Calculated properties

HISS gives MgCuZn2Se4 (space group I-42m) an average volume per atom of 23 Å³ per atom. r2SCAN gives Mg3ZnSe2Te2 (space group R3m) an average volume per atom of 29 Å³ per atom. r2SCAN+SOC predicts that LaIn3 (space group I4/mmm) has an average volume per atom of 28 Å³ per atom. r2SCAN predicts that Na3TeH (space group Pm-3m) has an average volume per atom of 21 Å³ per atom. PBEsol gives PbGeO4 (space group I4_1md) an average volume per atom of 12 Å³ per atom. PET-OMat-S (machine-learned potential) gives BaAsSi (space group P-6m2) an average volume per atom of 28 Å³ per atom. PET-OMAD-S (machine-learned potential) gives Ge4Te3Se (space group R3m) an average volume per atom of 25 Å³ per atom. r2SCAN gives chalcopyrite cadmium germanium arsenide (+3% uniaxial strain along [110]) an average volume per atom of 26 Å³ per atom. ωB97X gives NaCd2InSe2S2 (space group Fmm2) an average volume per atom of 28 Å³ per atom. mBEEF predicts that Sr2Se3 (space group I4_1md) (at 3 GPa) has an average volume per atom of 27 Å³ per atom. LDA gives AlIn3O6 (space group R3) an average volume per atom of 11 Å³ per atom. MS1 predicts that Ba4Au2AsP (space group P2/m) has an average volume per atom of 38 Å³ per atom.